Computed values

Formula & System & Functional & Remark & Minimum distance between hydrogen atoms of the molecule and surface hydrogen atoms [Å] & net Bader charge of the adsorbed molecule [e] \\
\hline
amorphous Al$_{2}$O$_{3}$ slab with a surface OH density of 7.2 nm⁻² bearing the O-Ru(CO)$_{3}$(tmm·H)* species from addition of Ru(tmm)(CO)$_{3}$ to O-H* & H2 adsorbed, 1.11 nm² cell & r2SCAN+rVV10 & one patch of a glass that a learned potential made; the precursor's own reaction is doubtful; the slab has a lower form & 2.23 & 0.00 \\
amorphous SiO2 with 4.1 OH per nm², carrying the product of O-H* + Mo(C6H6)2 → O-Mo(C6H6)(C6H6·H)* & H2 adsorbed, 1.45 nm² cell & r2SCAN+rVV10 & one patch of a glass that a learned potential made; the precursor's own reaction is doubtful; the slab has a lower form & 2.26 & 0.00 \\